First-principles data

## HCl adsorbed on C-precovered Mo(110) with 5.3 C atoms per nm², surface cell area 1.12 nm²
rev-vdW-DF2 results
remark: an adsorbed state may be short-lived; the layer has a lower arrangement that the search missed
d_min(Cl–Mo), adsorbate Cl to surface Mo: 2.73 Å
length of the Cl–H bond in the adsorbed state: 1.31 Å